InAlPAs (Pmm2) (on the lattice of InGaPAs) was studied in GGA-PBEsol, where its average nearest-neighbor distance ⟨dNN⟩ equals 2.449 angstrom and its mean Al-site bond distance (CN = 4) equals 2.428 angstrom. A two-dimensional (2D) nanosheet of SnZrP2Cl2 was studied in r²SCAN, where its average nearest-neighbor distance ⟨dNN⟩ equals 2.453 angstrom, its thickness between the outermost atoms equals 3.215 angstrom, its a-axis length equals 3.820 angstrom, its unit-cell parameter b equals 6.688 angstrom and its mean Sn-site bond distance (CN = 6) equals 3.011 angstrom. ordered Zn0.5Cd0.5Sc2O4 (F-43m) (cell parameters taken from ZnCdIn4O8) was studied in r²SCAN, where its average nearest-neighbor distance ⟨dNN⟩ equals 2.135 angstrom and its mean Sc-site bond distance (CN = 6) equals 2.159 angstrom. VLiF3 (R-3) ((0001)-plane biaxial strain: -4.5%, cell clamped out of plane) was studied in GGA-PBEsol, where its average nearest-neighbor distance ⟨dNN⟩ equals 1.884 angstrom, its shortest bond length from Li to its first coordination sphere equals 1.849 angstrom and its distance from Li to its farthest first-shell neighbor equals 2.016 angstrom. Within LDA, FeO (Fm-3m) (+2% biaxial strain in the (001) plane, other dimensions held) is found to have an average nearest-neighbor distance ⟨dNN⟩ of 2.088 angstrom, a shortest bond length from O to its first coordination sphere of 2.088 angstrom and a distance from O to its farthest first-shell neighbor of 2.130 angstrom. Within r²SCAN, Ta4BC (I422) ([001], [100] shear strain component = +2.25%) is found to have an average nearest-neighbor distance ⟨dNN⟩ of 2.421 angstrom, a shortest bond length from C to its first coordination sphere of 2.421 angstrom and a distance from C to its farthest first-shell neighbor of 2.470 angstrom. Within PBE+D3(BJ), B4N3As (Pmm2) (cell parameters taken from B4N3P) is found to have an average nearest-neighbor distance ⟨dNN⟩ of 1.507 angstrom and a mean As-site bond distance (CN = 3) of 1.740 angstrom. Mo2W3Ta (Amm2) ([100], [001] shear strain component = +6.75%) was studied in r²SCAN, where its average nearest-neighbor distance ⟨dNN⟩ equals 2.652 angstrom, its shortest bond length from W to its first coordination sphere equals 2.640 angstrom and its distance from W to its farthest first-shell neighbor equals 3.211 angstrom. Lu3CuS3Te2 (P-62m) (+3% biaxial strain in the (10-10) plane, other dimensions held) was studied in GGA-PBE, where its average nearest-neighbor distance ⟨dNN⟩ equals 2.524 angstrom, its shortest bond length from Te to its first coordination sphere equals 2.998 angstrom and its distance from Te to its farthest first-shell neighbor equals 3.019 angstrom. Within GGA-PBE, AlYN2 (R-3m) (cell parameters taken from ScAlN2) is found to have an average nearest-neighbor distance ⟨dNN⟩ of 2.107 angstrom and a mean Y-site bond distance (CN = 6) of 2.264 angstrom. Within GGA-PBEsol, Sn2CuAg5 (Pm) ([001], [010] shear strain component = +2.25%) is found to have an average nearest-neighbor distance ⟨dNN⟩ of 2.842 angstrom, a shortest bond length from Sn to its first coordination sphere of 2.821 angstrom and a distance from Sn to its farthest first-shell neighbor of 3.018 angstrom. A two-dimensional (2D) nanosheet of AlBP2 was studied in GGA-PBEsol, where its average nearest-neighbor distance ⟨dNN⟩ equals 1.963 angstrom, its thickness between the outermost atoms equals 0.000 angstrom, its a-axis length equals 3.478 angstrom, its unit-cell parameter b equals 6.321 angstrom and its P-site bond distance averaged over the first neighbor shell equals 1.910 angstrom. Al2PCl (P-6m2) (cell parameters taken from Ga2PCl) was studied in rev-vdW-DF2, where its average nearest-neighbor distance ⟨dNN⟩ equals 2.469 angstrom and its mean Al-site bond distance (CN = 3) equals 2.469 angstrom. Within GGA-PBE, ordered In0.375Ga0.625Sb (Pm) (+1% strain along [001], no Poisson relaxation) is found to have an average nearest-neighbor distance ⟨dNN⟩ of 2.732 angstrom, a shortest bond length from Ga to its first coordination sphere of 2.680 angstrom and a distance from Ga to its farthest first-shell neighbor of 2.766 angstrom. Within GGA-PBEsol, ScGaO3 (C2/m) (-3% uniaxial strain along [100], other dimensions held) is found to have an average nearest-neighbor distance ⟨dNN⟩ of 1.878 angstrom, a shortest bond length from O to its first coordination sphere of 1.826 angstrom and a distance from O to its farthest first-shell neighbor of 2.053 angstrom. ordered Cs0.5Rb2.5AuGe4 (Pmm2) ((001)-plane biaxial strain: -2.4%, cell clamped out of plane) was studied in GGA-PBEsol, where its average nearest-neighbor distance ⟨dNN⟩ equals 2.861 angstrom, its shortest bond length from Cs to its first coordination sphere equals 3.481 angstrom and its distance from Cs to its farthest first-shell neighbor equals 3.926 angstrom. Within GGA-PBEsol, MoW2 (P-3m1) ((0001)-plane biaxial strain: +1.5%, cell clamped out of plane) is found to have an average nearest-neighbor distance ⟨dNN⟩ of 2.724 angstrom, a shortest bond length from Mo to its first coordination sphere of 2.724 angstrom and a distance from Mo to its farthest first-shell neighbor of 2.760 angstrom. Within GGA-PBEsol, SnAg2Pd (Fm-3m) (cell parameters taken from PdNi2Sn) is found to have an average nearest-neighbor distance ⟨dNN⟩ of 2.602 angstrom and a mean Ag-site bond distance (CN = 8) of 2.602 angstrom. Within GGA-PBEsol, ordered In0.6Al0.4As (Imm2) (cell parameters taken from In3Al2P5) is found to have an average nearest-neighbor distance ⟨dNN⟩ of 2.420 angstrom and a mean As-site bond distance (CN = 4) of 2.472 angstrom. ordered In0.5Sc0.5As2N3 (P3m1) (cell parameters taken from InScAl4N6) was studied in GGA-PBEsol, where its average nearest-neighbor distance ⟨dNN⟩ equals 1.939 angstrom and its mean As-site bond distance (CN = 4) equals 2.058 angstrom. Hg2AsCl (P3m1) (cell parameters taken from Cd2AsCl) was studied in GGA-PBE, where its average nearest-neighbor distance ⟨dNN⟩ equals 2.650 angstrom and its Hg-site bond distance averaged over the first neighbor shell equals 2.714 angstrom. CoPtB2 (Pmn2_1) (cell parameters taken from FeCoB2) was studied in GGA-PBEsol, where its average nearest-neighbor distance ⟨dNN⟩ equals 1.910 angstrom and its mean Pt-site bond distance (CN = 7) equals 2.222 angstrom. A two-dimensional (2D) nanosheet of GeSc2SeTe3 was studied in GGA-PBEsol, where its average nearest-neighbor distance ⟨dNN⟩ equals 2.780 angstrom, its thickness between the outermost atoms equals 10.40 angstrom, its a-axis length equals 3.939 angstrom and its mean Sc-site bond distance (CN = 6) equals 2.813 angstrom. Within GGA-PBE, AgInAsCl (I212121) (+2% biaxial strain in the (001) plane, other dimensions held) is found to have an average nearest-neighbor distance ⟨dNN⟩ of 2.599 angstrom, a shortest bond length from Ag to its first coordination sphere of 2.545 angstrom and a distance from Ag to its farthest first-shell neighbor of 2.545 angstrom. MoPd2NiGe2 (P-4m2) (-1.6% biaxial strain in the (100) plane) was studied in r²SCAN (remark: doubtful: the cells may differ in a second way, such as a distortion that only some of them made, so their differences needn't come from the stated change), where its average nearest-neighbor distance ⟨dNN⟩ equals 2.459 angstrom, its shortest bond length from Mo to its first coordination sphere equals 2.523 angstrom and its distance from Mo to its farthest first-shell neighbor equals 2.582 angstrom. Within GGA-PBEsol, hafnium digermanide (Cmcm) ([010], [001] shear strain component = +4.5%) is found to have an average nearest-neighbor distance ⟨dNN⟩ of 2.638 angstrom, a shortest bond length from Ge to its first coordination sphere of 2.536 angstrom and a distance from Ge to its farthest first-shell neighbor of 2.906 angstrom. Within GGA-PBEsol, Fe2CoAl (P4/mmm) (+3% shear strain between [110] and [001]) is found to have an average nearest-neighbor distance ⟨dNN⟩ of 2.400 angstrom, a shortest bond length from Fe to its first coordination sphere of 2.376 angstrom and a distance from Fe to its farthest first-shell neighbor of 2.927 angstrom. In3AlSc2N6 (C2/m) ([100], [010] shear strain component = +1.12%) was studied in r²SCAN, where its average nearest-neighbor distance ⟨dNN⟩ equals 2.182 angstrom, its shortest bond length from Sc to its first coordination sphere equals 2.221 angstrom and its distance from Sc to its farthest first-shell neighbor equals 2.265 angstrom. A two-dimensional (2D) nanosheet of SnHfSe4 (-1% in-plane biaxial strain) was studied in GGA-PBEsol, where its average nearest-neighbor distance ⟨dNN⟩ equals 2.667 angstrom, its thickness between the outermost atoms equals 3.212 angstrom, its shortest bond length from Hf to its first coordination sphere equals 2.655 angstrom and its distance from Hf to its farthest first-shell neighbor equals 2.677 angstrom. Within GGA-PBEsol, B1 lutetium monosulfide ((110)-plane biaxial strain: -3%, cell clamped out of plane) is found to have an average nearest-neighbor distance ⟨dNN⟩ of 2.574 angstrom, a shortest bond length from S to its first coordination sphere of 2.574 angstrom and a distance from S to its farthest first-shell neighbor of 2.614 angstrom. B2 lithium auride was studied in GGA-PBEsol (remark: doubtful), where its average nearest-neighbor distance ⟨dNN⟩ equals 2.673 angstrom and its mean Au-site bond distance (CN = 8) equals 2.673 angstrom. A two-dimensional (2D) nanosheet of tin monoxide (+6% in-plane biaxial strain) was studied in GGA-PBE, where its average nearest-neighbor distance ⟨dNN⟩ equals 2.316 angstrom, its thickness between the outermost atoms equals 2.193 angstrom, its shortest bond length from O to its first coordination sphere equals 2.316 angstrom and its distance from O to its farthest first-shell neighbor equals 2.316 angstrom.